Computed values

formula	space group	theory	result
Hf8Pd3In	P4/mmm	DFT (r2SCAN)	minimum hafnium–palladium bond distance d_min 2.87 Å; first-neighbor distance r(Hf–Hf) 3.05 Å; minimum hafnium–indium bond distance d_min 3.10 Å
CaPtGa	P63/mmc	DFT (r2SCAN)	magnitude of e²qQ/h at the Ga site 65.5 MHz; position of the highest-frequency peak in the gallium NQR spectrum 32.8 MHz
Sr3Ag2In3	Cmcm	DFT (r2SCAN)	volume-normalized absorption cross section of a small nanosphere in water (400–700 nm) 29 μm²/μm³; volume-normalized absorption cross section of a small nanosphere in water (700–1350 nm) 6.6 μm²/μm³
Sc8As3SeS4	R-3m	DFT (r2SCAN)	electric field gradient (EFG) Vzz at arsenic nuclei 0.44 ×10²¹ V/m²; As-site field-gradient asymmetry parameter 0.60; magnitude of e²qQ/h at the As site 3.34 MHz; position of the highest-frequency peak in the arsenic NQR spectrum 1.77 MHz; electric field gradient (EFG) Vzz at selenium nuclei 1.72 ×10²¹ V/m²; Se-site field-gradient asymmetry parameter 0.00
Mg3In4Bi5	C2/m	r2SCAN+rVV10	5s-projected local density of states at the Fermi level per eV per indium atom 0.15; 5p-projected local density of states at the Fermi level per eV per indium atom 0.28; 6s-projected local density of states at the Fermi level per eV per bismuth atom 0.025; 6p-projected local density of states at the Fermi level per eV per bismuth atom 0.38
Mg2VWO6	P21/c	r2SCAN+U	electric field gradient (EFG) Vzz at magnesium nuclei -1.79 ×10²¹ V/m²; Mg-site field-gradient asymmetry parameter 0.29; magnitude of e²qQ/h at the Mg site 8.63 MHz; position of the highest-frequency peak in the magnesium NQR spectrum 2.55 MHz; electric field gradient (EFG) Vzz at vanadium nuclei -5.60 ×10²¹ V/m²; V-site field-gradient asymmetry parameter 0.94
Pd5Cu5B2	F-43m	DFT (r2SCAN)	unscreened Drude ħω_p 3.17 eV; Q_LSP (−ε′/ε″) at 633 nm 0.40; total solar absorptance of an opaque surface 36 %; luminous transmittance of a 10 nm thick film 24 %; mean imaginary dielectric constant ε₂ due to interband transitions at wavelengths of 800 to 2500 nm 45
C3H10N9NaO5	Pc	r2SCAN+rVV10	minimum oxygen–hydrogen bond distance d_min 0.97 Å; minimum nitrogen–hydrogen bond distance d_min 1.04 Å; minimum carbon–nitrogen bond distance d_min 1.29 Å; first-neighbor distance r(N–N) 1.30 Å; minimum sodium–oxygen bond distance d_min 2.30 Å
RhPtGaAl	P4mm	DFT (r2SCAN)	minimum rhodium–gallium bond distance d_min 2.61 Å; minimum rhodium–aluminum bond distance d_min 2.62 Å; minimum platinum–aluminum bond distance d_min 2.64 Å
ErCoSi2	Cmcm	DFT (r2SCAN)	spectral reflectance R(λ) at 450 nm 39 %; spectral reflectance R(λ) at 550 nm 39 %; spectral reflectance R(λ) at 633 nm 45 %; spectral reflectance R(λ) at 650 nm 46 %
Sr2Ir4GaSi3	P-4m2	DFT (r2SCAN)	stiffness matrix element C11 228 GPa; stiffness matrix element C12 115 GPa; stiffness matrix element C13 113 GPa; stiffness matrix element C33 203 GPa; stiffness matrix element C44 64.6 GPa; stiffness matrix element C66 77.4 GPa
Zr2Cu4As5	I4/mmm	DFT (r2SCAN)	unscreened Drude ħω_p 3.70 eV; lowest of the three principal unscreened plasma energies 1.74 eV; lowest plasmon frequency 18.20 eV; Q_LSP (−ε′/ε″) at 633 nm 0.10; total solar absorptance of an opaque surface 41 %; luminous transmittance of a 10 nm thick film 24 %